First-principles data

One impact of a neutral 15 eV Ar atom on initially bare Si(100), with buckled dimers (p(2×2)), after adding 13.5 F per nm² (incident along the normal, aimed at a point 0.1 Å from the highest Si atom, on a line that passes 1.30 Å from F 0.8 Å above the top and 1.50 Å from F 0.6 Å above the top, slab at 0 K, depths below the host's highest atom, negative above it) was studied in r²SCAN molecular dynamics (remark: one trajectory, not a mean), where its distance from the projectile to the nearest atom at 75.4 fs equals 2.86 angstrom, its distance from the projectile to the nearest atom at 96.4 fs equals 3.02 angstrom and its distance from the projectile to the nearest atom at 117.4 fs equals 3.29 angstrom.